Within PBE0-D3(BJ), the gas-phase reaction SnMe3(SiCl3) → SnMe3 + SiCl3 is found to have an interatomic distance from tin to the silicon atom of the leaving ligand in the reactant of 2.573 Å, a Wiberg-Mayer bond order to the leaving group (total) of 0.84, a relaxed bond force constant k_relaxed for the bond that dissociates of 133 N/m, a net Bader charge on the leaving group in the reactant of -0.31 e and an electronic bond dissociation energy without fragment relaxation of 298 kJ/mol.